{"compound": "AlEuH₅", "space_group": "Immm", "method": "DFT-r2SCAN", "largest site-resolved magnetic moment [Bohr magnetons]": 6.74, "saturation magnetic polarisation Js [T]": 1.17, "E(lowest non-FM order) − E(FM) [meV per magnetic atom]": 4}
{"compound": "CrRb₂F₄", "space_group": "P2₁/c", "method": "r²SCAN+U", "remark": "the magnetic order is undecided", "largest site-resolved magnetic moment [Bohr magnetons]": 3.03, "saturation magnetic polarisation Js [T]": 0.35, "E(lowest non-FM order) − E(FM) [meV per magnetic atom]": 0.0}
{"compound": "CrAlO₄H₂", "space_group": "P3̄m1", "method": "DFT-r2SCAN", "largest site-resolved magnetic moment [Bohr magnetons]": 2.37, "saturation magnetic polarisation Js [T]": 0.00, "E(lowest non-FM order) − E(FM) [meV per magnetic atom]": -52}
{"compound": "NiYSr₈", "space_group": "R3̄m", "method": "DFT-r2SCAN", "largest site-resolved magnetic moment [Bohr magnetons]": 0.08, "saturation magnetic polarisation Js [T]": 0.00, "magnitude of the spin polarisation of the Fermi-level density of states [%]": 2, "E(lowest non-FM order) − E(FM) [meV per magnetic atom]": 274}
{"compound": "Zn₂MgLa₂", "space_group": "Cmmm", "method": "DFT-r2SCAN", "largest site-resolved magnetic moment [Bohr magnetons]": 0.17, "saturation magnetic polarisation Js [T]": 0.09, "magnitude of the spin polarisation of the Fermi-level density of states [%]": 11, "E(lowest non-FM order) − E(FM) [meV per magnetic atom]": 10}
{"compound": "V₇O₈", "space_group": "I4̄2m", "method": "r²SCAN+U", "remark": "the magnetic order is undecided", "largest site-resolved magnetic moment [Bohr magnetons]": 2.05, "saturation magnetic polarisation Js [T]": 0.00, "magnitude of the spin polarisation of the Fermi-level density of states [%]": 0.0, "E(lowest non-FM order) − E(FM) [meV per magnetic atom]": -227.4}
{"compound": "FeY₂", "space_group": "I4/mcm", "method": "DFT-PBE", "largest site-resolved magnetic moment [Bohr magnetons]": 1.76, "saturation magnetic polarisation Js [T]": 0.00, "magnitude of the spin polarisation of the Fermi-level density of states [%]": 0.0, "E(lowest non-FM order) − E(FM) [meV per magnetic atom]": -15}
{"compound": "PdAgF₃", "space_group": "R3̄c", "method": "DFT-r2SCAN", "largest site-resolved magnetic moment [Bohr magnetons]": 1.29, "saturation magnetic polarisation Js [T]": 0.00, "E(lowest non-FM order) − E(FM) [meV per magnetic atom]": -182.8}
{"compound": "Pt₂Xe₃F₁₄", "space_group": "P1̄", "method": "r²SCAN+D4", "largest site-resolved magnetic moment [Bohr magnetons]": 0.35, "saturation magnetic polarisation Js [T]": 0.00, "E(lowest non-FM order) − E(FM) [meV per magnetic atom]": -1}
{"compound": "Ca3EuN2H2", "space_group": "R3m", "method": "DFT-r2SCAN", "remark": "the magnetic order is undecided", "largest site-resolved magnetic moment [Bohr magnetons]": 6.60, "saturation magnetic polarisation Js [T]": 0.62, "E(lowest non-FM order) − E(FM) [meV per magnetic atom]": 0.0}
{"compound": "MgMnC₂O₆", "space_group": "P2/c", "method": "r²SCAN+U", "largest site-resolved magnetic moment [Bohr magnetons]": 4.26, "saturation magnetic polarisation Js [T]": 0.00, "E(lowest non-FM order) − E(FM) [meV per magnetic atom]": -6}
{"compound": "RhCoCl₆", "space_group": "R3", "method": "r²SCAN+U", "largest site-resolved magnetic moment [Bohr magnetons]": 2.60, "saturation magnetic polarisation Js [T]": 0.13, "magnitude of the spin polarisation of the Fermi-level density of states [%]": 99, "E(lowest non-FM order) − E(FM) [meV per magnetic atom]": -13}
{"compound": "CoNiSe₂", "space_group": "P4̄m2", "method": "DFT-r2SCAN", "largest site-resolved magnetic moment [Bohr magnetons]": 1.95, "saturation magnetic polarisation Js [T]": 0.00, "magnitude of the spin polarisation of the Fermi-level density of states [%]": 0.0, "E(lowest non-FM order) − E(FM) [meV per magnetic atom]": -59}
{"compound": "VRu₂TlO₈", "space_group": "C2", "method": "DFT-r2SCAN", "largest site-resolved magnetic moment [Bohr magnetons]": 1.18, "saturation magnetic polarisation Js [T]": 0.00}
{"compound": "Eu2SiS4", "space_group": "P21/m", "method": "DFT-r2SCAN", "largest site-resolved magnetic moment [Bohr magnetons]": 6.88, "saturation magnetic polarisation Js [T]": 0.98, "E(lowest non-FM order) − E(FM) [meV per magnetic atom]": 2}
{"compound": "CrSCl", "space_group": "I4₁md", "method": "DFT-PBE", "largest site-resolved magnetic moment [Bohr magnetons]": 2.72, "saturation magnetic polarisation Js [T]": 0.57, "E(lowest non-FM order) − E(FM) [meV per magnetic atom]": 28}
{"compound": "Li₂VPO₄F₂", "space_group": "P1", "method": "r²SCAN+U", "remark": "the magnetic order is undecided", "largest site-resolved magnetic moment [Bohr magnetons]": 1.54, "saturation magnetic polarisation Js [T]": 0.24, "E(lowest non-FM order) − E(FM) [meV per magnetic atom]": 0.0}
{"compound": "CrTiO3(OH)", "space_group": "Pmc21", "method": "r²SCAN+U", "largest site-resolved magnetic moment [Bohr magnetons]": 2.39, "saturation magnetic polarisation Js [T]": 0.00, "E(lowest non-FM order) − E(FM) [meV per magnetic atom]": -6}
{"compound": "MnLi₂NaP₂", "space_group": "I4̄2d", "method": "DFT-r2SCAN", "largest site-resolved magnetic moment [Bohr magnetons]": 3.78, "saturation magnetic polarisation Js [T]": 0.43, "magnitude of the spin polarisation of the Fermi-level density of states [%]": 100, "E(lowest non-FM order) − E(FM) [meV per magnetic atom]": 65}
{"compound": "RbMn2Cl6", "space_group": "P4/mmm", "method": "r²SCAN+U+rVV10", "largest site-resolved magnetic moment [Bohr magnetons]": 4.22, "saturation magnetic polarisation Js [T]": 0.45, "magnitude of the spin polarisation of the Fermi-level density of states [%]": 100, "E(lowest non-FM order) − E(FM) [meV per magnetic atom]": 34}
{"compound": "WCrI₂Cl₄", "space_group": "P1̄", "method": "r²SCAN+U", "largest site-resolved magnetic moment [Bohr magnetons]": 2.77, "saturation magnetic polarisation Js [T]": 0.00, "E(lowest non-FM order) − E(FM) [meV per magnetic atom]": -70}
{"compound": "Co₂O₅P", "space_group": "C2/c", "method": "r²SCAN+rVV10", "largest site-resolved magnetic moment [Bohr magnetons]": 2.74, "saturation magnetic polarisation Js [T]": 0.00, "E(lowest non-FM order) − E(FM) [meV per magnetic atom]": -139.4}
{"compound": "MnSiTe₃", "space_group": "R3̄", "method": "r²SCAN+rVV10", "largest site-resolved magnetic moment [Bohr magnetons]": 4.16, "saturation magnetic polarisation Js [T]": 0.33, "magnitude of the spin polarisation of the Fermi-level density of states [%]": 100, "E(lowest non-FM order) − E(FM) [meV per magnetic atom]": 51}
{"compound": "Co₂CeGe₂", "space_group": "I4/mmm", "method": "DFT-r2SCAN", "largest site-resolved magnetic moment [Bohr magnetons]": 1.05, "saturation magnetic polarisation Js [T]": 0.14, "magnitude of the spin polarisation of the Fermi-level density of states [%]": 17}
{"compound": "FeCuRb₂Cl₆", "space_group": "I4/mmm", "method": "DFT-HSE06", "largest site-resolved magnetic moment [Bohr magnetons]": 4.06, "saturation magnetic polarisation Js [T]": 0.00, "E(lowest non-FM order) − E(FM) [meV per magnetic atom]": -63}
{"compound": "Mn₂Li₂OS₂", "space_group": "I4/mmm", "method": "DFT-r2SCAN", "largest site-resolved magnetic moment [Bohr magnetons]": 3.91, "saturation magnetic polarisation Js [T]": 0.00, "E(lowest non-FM order) − E(FM) [meV per magnetic atom]": -180}
{"compound": "PdMnN", "space_group": "P4/mmm", "method": "DFT-r2SCAN", "largest site-resolved magnetic moment [Bohr magnetons]": 3.10, "saturation magnetic polarisation Js [T]": 0.00, "magnitude of the spin polarisation of the Fermi-level density of states [%]": 0.0, "E(lowest non-FM order) − E(FM) [meV per magnetic atom]": -93}
{"compound": "Mn₆NiCa₃O₁₆", "space_group": "Cm", "method": "DFT-r2SCAN", "largest site-resolved magnetic moment [Bohr magnetons]": 2.51, "saturation magnetic polarisation Js [T]": 0.00, "E(lowest non-FM order) − E(FM) [meV per magnetic atom]": -28}
{"compound": "TcNbPbKO₆", "space_group": "P4mm", "method": "r²SCAN+rVV10", "largest site-resolved magnetic moment [Bohr magnetons]": 1.46, "saturation magnetic polarisation Js [T]": 0.00, "E(lowest non-FM order) − E(FM) [meV per magnetic atom]": -351}
{"compound": "Mn₂Cu₂SiTe₅", "space_group": "C2", "method": "DFT-r2SCAN", "largest site-resolved magnetic moment [Bohr magnetons]": 4.28, "saturation magnetic polarisation Js [T]": 0.00, "E(lowest non-FM order) − E(FM) [meV per magnetic atom]": -59.2}
{"compound": "Cr₆Rb₄S₇", "space_group": "Amm2", "method": "r²SCAN+rVV10", "largest site-resolved magnetic moment [Bohr magnetons]": 3.06, "saturation magnetic polarisation Js [T]": 0.00, "E(lowest non-FM order) − E(FM) [meV per magnetic atom]": -347}
{"compound": "ZrFeH4", "space_group": "Cmc21", "method": "DFT-r2SCAN", "largest site-resolved magnetic moment [Bohr magnetons]": 1.37, "saturation magnetic polarisation Js [T]": 0.51, "magnitude of the spin polarisation of the Fermi-level density of states [%]": 8, "E(lowest non-FM order) − E(FM) [meV per magnetic atom]": 35}